DFT results

| Formula | Symmetry | System | Functional | Vacancy-induced Δμ_tot [μ_B] |
|---|---|---|---|---|
| KFeGe3O8 | P-1 | neutral oxygen vacancy | r2SCAN+U | 0.00 |